First-principles data

According to r²SCAN, a slab model of the (100) surface of HfPd2Cu (about 8 Å thick ({110} on the underlying tetragonal axes), with Ni for the outermost Cu) has a work function of 4.31 eV.
According to MS1, a (010)-oriented Cd3Hg2S2Te3 surface (space group Cm) (6.6 Å film) has an ionization energy of 5.43 eV.
According to PET-OMat-S+D3(BJ) (machine-learned potential), YHBrI (space group P63mc) (remark: without LO-TO splitting) has a top optical phonon of 1009 cm-1.
According to r²SCAN, the (010) surface of YScTe3 (space group P21/m) (6.3 Å film) has an ionization energy of 5.25 eV.
At the HSE12s+SOC level, a 2D sheet of PtSSe (remark: doubtful) shows an electron affinity of 4.21 eV.
At the HISS level, a (010)-oriented surface of barium diazide (BaN6) (space group P21/m) (4.3 Å film) shows an ionization energy of 6.90 eV.
According to r²SCAN, the point defect In_Ir in Zr3IrRhAuZn3 (space group P3) (1 in 6) has a substitution energy of 1.51 eV.
According to PBEsol, a (10-11)-oriented ilmenite-type zinc tin trioxide surface (4.4 Å film) has an electron affinity of 5.17 eV.
At the vdW-DF-C09 level, a (110)-oriented CaYPt2 surface (space group P4/mmm) (12.2 Å film) shows a work function of 2.82 eV.
According to r²SCAN, Na substituting for Ca in CaV2O5 (space group P21/m) (1 in 4) (remark: doubtful) has a net spin moment of the cell of 0.027 μB and a largest spin moment on one atom of 0.763 μB.
At the LDA level, a (001)-oriented Mg8PdAu2 surface (space group Immm) (18.7 Å film) (remark: doubtful: it includes the strain energy of another functional's geometry) shows a surface energy of 1.06 J/m2.
At the vdW-DF-cx level, the point defect v_Ge[0] in Hf4GeSi (space group I422) (24-atom cell, from the pure elements) (remark: doubtful: it includes the strain energy of another functional's geometry) shows a defect formation energy of 3.69 eV.
According to LDA, a (100)-oriented BaCu2Sb2 surface (space group P4/nmm) (6.9 Å film) has a density of states within about 0.2 eV of the Fermi level of 0.466 states/eV per atom.
According to r2SCAN+D3(BJ), the point defect Sb_S (site 3 of 7) in Cd4HgZn2S7 (space group Cm) (1 in 21) has a substitution energy of 2.94 eV.
According to r²SCAN, V3SiC (space group Cmcm) has a density of states within about 0.4 eV of the Fermi level of 0.586 states/eV per atom.
At the HSE06 level, a slab model of the (001) surface of Zn3In (about 8 Å thick) shows a theoretical band gap of 0.00 eV.
At the PBEsol level, a (100)-oriented CaMgTaN3 surface (space group P21/m) (11.5 Å film) shows a surface energy of 2.12 J/m2.
At the HSE06 level, a neutral Pb vacancy in PbTi2O5 (space group Pmmn) (32-atom cell, from the pure elements) shows a defect formation energy of 4.43 eV.
According to LDA, Be3Se2S (space group C2/m) has a volume of 16.7 Å³/atom.
According to r²SCAN, In3Ga2PSb4 (space group Imm2) has a density of states within about 0.2 eV of the Fermi level of 0.017 states/eV per atom.
According to PBEsol+D3(BJ), the point defect Mg_In in InGaAl2N4 (space group P-42c) (1 in 4) (remark: doubtful: it includes the strain energy of another functional's geometry) has a substitution energy of 0.10 eV.
According to r²SCAN, a (11-20)-oriented RuCu surface (space group P-6m2) (5.2 Å film) has a density of states within about 0.2 eV of the Fermi level of 1.177 states/eV per atom.
At the PBEsol level, Ca substituting for Pt in PtCu3 (space group Pm-3m) (1 in 8) shows a substitution energy of 1.24 eV.
According to HSE06, Rh15Ir2Pt19 (space group P-1) (far pair) has a density of states within about 0.4 eV of the Fermi level of 1.111 states/eV per atom.